Computed values

Crystal	Symmetry	System	Functional	Remark	Result
cubic nickel monoaluminide	#221	unsupported 0.41-nm-thick nanosheet with (111) faces, made, conduction along [12̄1] at 300 K, 5 layers of atoms, each face ending in aluminum	RPBE on rescaled r2SCAN geometries	not checked against measurements	ballistic electrical conductance per unit width with a rigid -0.2 eV shift of the Fermi level 5.90 G₀/nm; ballistic electrical conductance per unit width with a rigid -0.1 eV shift of the Fermi level 5.55 G₀/nm; ballistic electrical conductance per unit width with a rigid +0.1 eV shift of the Fermi level 4.04 G₀/nm; ballistic electrical conductance per unit width with a rigid +0.2 eV shift of the Fermi level 3.45 G₀/nm
cubic iridium	#225	unsupported 2.31-nm-thick nanosheet with (100) faces, made, 12-monolayer film, J ∥ [011], 300 K	PBEsol on rescaled r2SCAN geometries	not checked against measurements	width-normalised Sharvin conductance GSh/W 49.0 G₀/nm; ballistic conductance per unit cross-sectional area 1.65 ×10¹⁵ S/m²; area-normalized ballistic conductance relative to bulk 0.808; fraction of bulk conductivity at the same constant scattering time 0.666